{"formula": "monoclinic HfO2", "sg": "P21/c", "case": "Au on Hf's site, net spin 1 μB at charge -4 and 0 μB at charge -5", "xc": "HISS", "remark": "it has rearranged away from the named sites; one charge is never the lowest (negative U); an unsure charge correction; such barriers missed their lab check, and real ones can be far lower", "classical capture barrier from the configuration-coordinate curves (electron capture at charge -4) [eV]": 0.00, "Marcus capture barrier (electron capture at charge -4) [eV]": 0.01}